| Formula | Symmetry | Case | Method | Result |
|---|---|---|---|---|
| monoclinic hafnium dioxide | P2_1/c | nitrogen interstitial (N_i), charge +1, C1 symmetry, atom: the defect's N, with 2 O and 2 Hf as neighbours | r2SCAN | highest single-atom vibrational wavenumber with all other atoms frozen 707 1/cm; ν̃_E (intermediate-stiffness axis, all other atoms fixed) 578 1/cm; single-atom vibrational frequency in the softest direction with all other atoms frozen 497 1/cm |
| 4H-carborundum | - | oxygen-gallium pair (O_i–Ga_Si), 4H polytype, charge +1, Cs symmetry, atom: the defect's O, with 1 C, 1 Si and 1 Ga as neighbours | r2SCAN | highest single-atom vibrational wavenumber with all other atoms frozen 967 1/cm; ν̃_E (intermediate-stiffness axis, all other atoms fixed) 520 1/cm; single-atom vibrational frequency in the softest direction with all other atoms frozen 269 1/cm |
| quartz (silicon dioxide) | P3_221 | fluorine-nitrogen pair (F_i–N_O), charge 0, C1 symmetry, atom: the defect's N, with 1 F and 2 Si as neighbours | r2SCAN | highest single-atom vibrational wavenumber with all other atoms frozen 1033 1/cm; ν̃_E (intermediate-stiffness axis, all other atoms fixed) 785 1/cm; single-atom vibrational frequency in the softest direction with all other atoms frozen 281 1/cm |
| diamond cubic Si | Fd-3m | Ge on Si's site next to interstitial Si, charge +2, C2v symmetry, atom: the defect's Si, with 9 Si and 1 Ge as neighbours | RPBE at r2SCAN's lattice | ω_E (stiffest axis, all other atoms clamped, 64-site cell, 1 k-point) 247 1/cm |
| β-Si3N4 | P63/m | Hf on Si's site next to Mg on Si's site, charge -2, C1 but nearly Cs symmetry, atom: the defect's Mg, with 4 N as neighbours | r2SCAN | highest single-atom vibrational wavenumber with all other atoms frozen 528 1/cm; ν̃_E (intermediate-stiffness axis, all other atoms fixed) 473 1/cm; single-atom vibrational frequency in the softest direction with all other atoms frozen 391 1/cm |
| wurtzite gallium(III) nitride | - | nitrogen-hydrogen pair (N_i–H_i), charge 0, C1 symmetry, atom: the defect's H, with 1 N as neighbours | r2SCAN | highest single-atom vibrational wavenumber with all other atoms frozen 3166 1/cm; ν̃_E (intermediate-stiffness axis, all other atoms fixed) 1405 1/cm; single-atom vibrational frequency in the softest direction with all other atoms frozen 1100 1/cm |
| alpha-Al2O3 | R-3c | interstitial H next to interstitial H, charge +2, C1 symmetry, atom: one of the defect's two H, with 1 O as neighbours | r2SCAN | highest single-atom vibrational wavenumber with all other atoms frozen 3120 1/cm; ν̃_E (intermediate-stiffness axis, all other atoms fixed) 1245 1/cm; single-atom vibrational frequency in the softest direction with all other atoms frozen 983 1/cm |
| monoclinic ZrO2 | P21/c | interstitial H next to interstitial O, charge +1, at a 3-fold site of O, C1 symmetry, atom: the defect's H, with 1 O and 1 Zr as neighbours | r2SCAN | highest single-atom vibrational wavenumber with all other atoms frozen 3457 1/cm; ν̃_E (intermediate-stiffness axis, all other atoms fixed) 853 1/cm; single-atom vibrational frequency in the softest direction with all other atoms frozen 764 1/cm |